{"formula": "SrZn2Ge2", "sg": "P4/nmm", "xc": "r2SCAN+SOC", "volume [A^3/atom]": 20}
{"formula": "Cs₂TlMnCl₆", "case": "film with its surfaces parallel to the (110) planes, ~8 Å thick, indexed on the ordered crystal's axes, outermost Cl replaced by F", "xc": "DFT (r2SCAN)", "electron affinity (EA) [eV]": 4.4}
{"formula": "BeCdHgTe₃", "sg": "Cm", "xc": "DFT (r2SCAN)", "lattice parameter a [Å]": 14.63, "lattice parameter b [Å]": 4.383, "c [Å]": 6.334}
{"formula": "ThCrS₃", "sg": "Pnma", "case": "(001) slab, 11.7 Å thick film", "xc": "HISS", "remark": "not the ground state; doubtful", "valence band maximum below the vacuum level [eV]": 4.4}
{"formula": "Ga2AlAs3", "sg": "P21", "xc": "DFT (LDA)", "calculated maximum gap around the Fermi energy [eV]": 0.789, "calculated HOMO-LUMO energy gap ΔEHL [eV]": 0.789}
{"formula": "Ag₄CuIn", "sg": "P4/mmm", "case": "(110) slab, 6.3 Å thick film", "xc": "hybrid DFT (HSE06)", "remark": "doubtful", "N(E) within ~0.2 eV of EF [states/eV per atom]": 0.392}
{"formula": "Ca₃Ga₂Ge₂", "sg": "Immm", "case": "neutral interstitial Ga (Gaᵢ), relative to the pure elements, supercell of 35 atoms", "xc": "hybrid DFT (HSE06)", "remark": "doubtful: it includes the strain energy of another functional's geometry", "formation enthalpy [eV]": 1.8}
{"formula": "LaCrAs2", "case": "(11-20) film, about 8 Å thick (on the ordered crystal's own axes)", "xc": "HSEsol", "work function Φ [eV]": 3.7}
{"formula": "CsBiSTe", "sg": "R3m", "case": "(11-20) slab, 6.5 Å thick film", "xc": "DFT-PBEsol", "electron affinity (EA) [eV]": 3.6}
{"formula": "RuCo₃Si₈", "sg": "Fmmm", "case": "neutral vacancy on the Co sublattice (V_Co) (site 1 of 2), simulation box of 24 atoms", "xc": "DFT (r2SCAN)", "N(E) within ~0.4 eV of EF [states/eV per atom]": 0.368}
{"formula": "Zr₃O", "sg": "R-3c", "case": "Co replacing Zr (Co_Zr), 1 of 24 replaced", "xc": "hybrid DFT (HSE06)", "remark": "doubtful: it includes the strain energy of another functional's geometry", "substitutional energy [eV]": 1.7}
{"formula": "CoAuCu4Sn6", "sg": "C2/m", "case": "(100) surface, 6.2 Å film", "xc": "DFT (r2SCAN)", "surface energy per unit area [J/m^2]": 1.0}
{"formula": "MnCoO4", "sg": "C2/m", "xc": "rVV10", "remark": "doubtful", "volume [A^3/atom]": 10}
{"formula": "Cr₅Pt₃", "sg": "Cmmm", "xc": "DFT-PBEsol", "remark": "doubtful", "lattice parameter a [Å]": 7.313, "lattice parameter b [Å]": 7.638, "c [Å]": 3.808}
{"formula": "GdZnAsO", "sg": "P4/nmm", "xc": "N12", "net spin moment [μB/atom]": 1.8}
{"formula": "CdSbP", "sg": "C2", "case": "(100) slab, 4.4 Å thick film", "xc": "HISS", "calculated lowest direct bandgap [eV]": 1.811}
{"formula": "Ga₇PAs₅Sb", "sg": "Cm", "case": "neutral antisite Ga on the As sublattice (Ga_As) (site 3 of 5), relative to the pure elements, supercell of 42 atoms", "xc": "r2SCAN+D3(BJ)-ATM", "remark": "doubtful", "formation enthalpy [eV]": 2.2}
{"formula": "Cd3STe2", "sg": "P3m1", "xc": "r2SCAN0", "calculated maximum gap around the Fermi energy [eV]": 1.883, "calculated HOMO-LUMO energy gap ΔEHL [eV]": 1.883}
{"formula": "Sc₂PdZn₅", "sg": "P2₁/m", "case": "neutral vacancy on the Zn sublattice (V_Zn) (10-fold site), relative to the pure elements, supercell of 32 atoms", "xc": "hybrid DFT (HSE06)", "remark": "doubtful: it includes the strain energy of another functional's geometry", "formation enthalpy [eV]": 0.4}
{"formula": "Nb₂MoCN₂", "sg": "P3m1", "case": "neutral vacancy on the Mo sublattice (V_Mo), simulation box of 24 atoms", "xc": "WC", "N(E) within ~0.4 eV of EF [states/eV per atom]": 0.392}
{"formula": "PuAl3", "sg": "Pm-3m", "xc": "DFT (r2SCAN)", "N(E) within ~0.4 eV of EF [states/eV per atom]": 0.901, "maximum local spin moment [μB]": 5.196}
{"formula": "Ba₂CoB₂O₆", "sg": "C2/m", "case": "(100) slab, 12.5 Å thick film", "xc": "hybrid DFT (HSE06)", "remark": "not the ground state", "surface energy per unit area [J/m^2]": 0.6}
{"formula": "aluminium chloride", "sg": "R-3", "case": "two-dimensional (2D) nanosheet, 4 layers thick", "xc": "HLE17", "electron affinity (EA) [eV]": 3.5}
{"formula": "KNa2Sb", "sg": "Fm-3m", "case": "(110) surface, 5.4 Å film", "xc": "DFT (r2SCAN)", "surface energy per unit area [J/m^2]": 0.3}
{"formula": "PrMn2Ge2", "sg": "I4/mmm", "xc": "PBEsol+DMFT", "maximum dynamically screened moment of a d shell in the paramagnetic state [μB]": 2.253, "largest instantaneous d-electron local moment [μB]": 2.820}
{"formula": "TaRhP", "sg": "Pnma", "case": "(001) slab, 7.1 Å thick film", "xc": "DFT (r2SCAN)", "N(E) within ~0.2 eV of EF [states/eV per atom]": 0.677}
{"formula": "LaRuGe₃", "sg": "I4mm", "case": "(100) slab, 6.6 Å thick film", "xc": "DFT-PBEsol", "surface energy per unit area [J/m^2]": 1.3}
{"formula": "CaVB₄", "sg": "P6/mmm", "xc": "DFT-PBEsol", "ΔHf [eV/atom]": -0.5}
{"formula": "RbTlAu2I4", "sg": "I222", "case": "(001) surface, 13.0 Å film", "xc": "hybrid DFT (HSE06)", "calculated VBM–CBM gap [eV]": 3.9}
{"formula": "BaV₂CoO₈", "sg": "P-3", "case": "(10-10) slab, 13.4 Å thick film", "xc": "DFT (r2SCAN)", "calculated VBM–CBM gap [eV]": 0.6}
{"formula": "Hf₄Ti₂PdSb", "sg": "Pm", "xc": "r2SCAN-L", "volume [A^3/atom]": 19}
{"formula": "hafnium disulfide", "sg": "R-3m", "case": "two-dimensional (2D) nanosheet, 3 layers thick", "xc": "r2SCAN+rVV10", "me* [m_e]": 0.44}